Simulation summary

According to RPBE//rev-vdW-DF2, Ni(CH3N(CH2)CH2CH2N(CH3)CH3) adsorbed on Ni/Si-terminated NiSi(111) (remark: the same calculation in rev-vdW-DF2 missed its lab check) has a formation energy relative to Ni(s), CH4(g), NH3(g) and H2(g) of 6.25 eV.
At the PBE0-D3(BJ)//ωB97X-D3(BJ) level, the gas-phase dissociative electron attachment e⁻ + GeMe3(SiH3) → GeMe2(SiH3) + CH3⁻ (remark: not checked against measurements) shows a 0 K thermochemical limit for the reaction of 3.27 eV.
According to LAK on r²SCAN geometries, a Zn atom (bonded to 4 O at 1.89 to 2.17 Å) in amorphous multicomponent oxide with In, Ga and Zn cations in a mole ratio of 3:1:2 (non-defective cell, melt-quench realization 7) (remark: such values missed their lab check; a learned potential made the glass) has a C_Q (e²qQ/h) of ⁶⁷Zn of -25.2 MHz.
At the LAK on r²SCAN geometries level, an O atom (bonded to 1 In and 3 Zn; 3.92 Å from the defect) at interstitial H (charge +1; as a hydroxyl; nearest metals In at 2.3 Å, Zn at 2.5 Å, In at 2.6 Å, In at 2.6 Å and In at 2.9 Å) in amorphous In-Zn-O with In:Zn = 1:1 (remark: such values missed their lab check; a learned potential made the glass) shows an oxygen-17 quadrupolar coupling C_Q of -1.08 MHz.
According to HSE06 ΔSCF on r²SCAN+rVV10 geometries, an N atom (bonded to 2 C and W; one of 2 alike) of gaseous bis(tert-butylimido)bis(dimethylamido)tungsten (W(NtBu)2(NMe2)2) (molecule in vacuo) (remark: its lab check passed, but lacked some of these elements) has a binding energy E_b of the nitrogen 1s level with respect to the vacuum level on a scale anchored to one measured peak of 403.38 eV and a N 1s binding energy shift relative to N bonded to 3 H in gas-phase NH3 of -2.14 eV.
According to rev-vdW-DF2, the reaction SiH3N(C(CH3)(NCH3))(CH3)* → SiH2N(C(CH3)(NCH3))(CH3)* + H* on Cu(111) (remark: not checked against measurements) has a reaction energy relative to isolated adsorbed species, without coadsorbate interactions of -0.63 eV.
According to PBE0-D3(BJ)//ωB97X-D3(BJ), the reaction NbO2Cl(g) + e⁻ → NbOCl⁺(g) + O(g) + 2e⁻ (remark: not checked against measurements) has a 0 K thermochemical limit for the reaction of 14.44 eV.
According to transition-state theory on ωB97M-V//r²SCAN+rVV10, the reaction [C2F3O2]* + Hf(NMe2)4 → NMe2* + [C2F3O2]Hf(NMe2)3 (Hf(NMe2)4 = tetrakis(dimethylamido)hafnium) at a full inhibitor layer of CF3COOH (bound by CF3COOH + OH* → C2O2F3* + H2O; 3.4 per nm²) on non-crystalline SiO2 with 4.1 surface OH groups per square nanometer (supercell area 1.45 nm², p_gas = 10 Pa) (remark: not checked against measurements; a higher saddle may lie on the way; from a constrained structure, not a true saddle; one patch of a glass that a learned potential made; the by-product is still bonded; the slab has a lower form; with estimated vibrations) has a log10 k_r (reverse reaction, k_r in s⁻¹) at 250 °C of 6.8.
At the PBE0-D3(BJ)//ωB97X-D3(BJ) level, the formation of the GaF2(C2H4)⁺/F⁻ ion pair in electron collisions with free GaF3(C2H4) molecules (remark: not checked against measurements) shows a 0 K thermochemical limit for the reaction of 9.53 eV.
According to LDA on r²SCAN+rVV10 geometries, the W/o-HfO2/W stack in short circuit ((001)-oriented Pca2_1 film, (110)-oriented metal) (8 cation layers thick, bcc W strained to match the film, single domain with abrupt interfaces, polarization relative to cubic fluorite) (remark: not checked against measurements) has an out-of-plane E-field in the film (negative if depolarizing) of 1.4 MV/cm.
According to HSE06 ΔSCF on r²SCAN+rVV10 geometries, a surface Si atom (bonded to O and 2 Si, and to C of the adsorbate; 1.4 Å below the adsorbate-free surface's top heavy atom) beside reacted C2H4 (inserted into a surface Si-Si bond) on Si(100)-(2×1), with one OH and one H on each dimer, and every OH on the same side of the row (coverage 0.85 per nm²) (remark: other products may be lower) has a binding energy E_b of the silicon 2p3/2 level with respect to the vacuum level of the surface without adsorbates (calibrated to one measured line) of 104.76 eV and a ΔE_B(Si 2p3/2) relative to the substrate line of 1.07 eV.
According to LAK ΔSCF on r²SCAN geometries, a Hf atom (bonded to 7 O at 2.01 to 2.30 Å; 5.2 Å into the amorphous HfO2 from the electrode's outer plane) in a stack of amorphous HfO2 between Ru(0001) electrodes (remark: atoms' shifts narrowly missed their lab check; one small model of the interface; the stack has a lower, rebuilt form; the shift's zero is unsure by a few tenths of an eV; the frozen core made Hf's shifts 21% too large in test molecules) has an E_B − ⟨E_B⟩ for Hf 4f (average taken in amorphous HfO2, 3–5.5 Å from the metal) of -0.38 eV.
According to LC-ωPBE-D3(BJ)/SMD//B3LYP-D4, the aqueous cleavage of the Si-O bond of Si(OPO(OH)2)(OSiH3)2-OSiH3 (a cluster model of SiO2) by HF (3 further explicit waters, etchant at 1 mol/L, associative path) (remark: this method missed its lab check; the change with temperature is unreliable) has a lg(k/s⁻¹) per bond from Eyring theory at 80 °C and c(etchant) = 1 mol/L of 5.9.
According to HSE06 hybrid DFT, Cl on C's site in 3C-SiC (F-43m) (3C polytype, charge +2, spin 1/2, about Td symmetry, nucleus: Si with 4 C at 1.87 to 1.90 Å, 3.13 Å from the atom with the most spin, mean of 12 alike) (remark: the cell is far too small for this state) has a spin-up minus spin-down electron count in the atom's Voronoi cell of 0.011 electrons, a p-orbital spin population in the atom's PAW sphere of 0.002 electrons and an atomic d spin population ρ_d (PAW sphere) of 0.001 electrons.
According to rev-vdW-DF2, an adlayer of atomic Al on Al-terminated γ-TiAl(110) (cell cross-section 1.37 nm^2) has a φ (coverage 17.5 nm⁻²) of 4.44 eV and a mean Bader charge per adsorbate at 17.5 per nm² of -0.04 e.
At the r2SCAN meta-GGA level, a defect pair of oxygen-site nitrogen and gallium-site aluminum in indium gallium zinc oxide (#10) (Ga and Zn ordered in rows, charge +2, C1 but nearly Cs symmetry, local vibrational mode: the 4th highest of 4 found about its light atoms, mainly a stretch of Al-N) (remark: the defect has a further local mode, which wasn't calculated; may lie within the host's longitudinal optical band) shows a KE(O)/KE(mode) for O at 1.76 Å from defect Al (higher ratio of 2 such atoms) of 0.30, a proportion of the vibrational mode's kinetic energy carried by an O neighbour 1.76 Å away from the Al of the defect (lesser share of 2 such neighbours) of 0.29, a fraction of the mode's kinetic energy localized on the defect's N atom of 0.18 and a modal KE fraction (O neighbour, 1.82 Å from defect Al) of 0.13.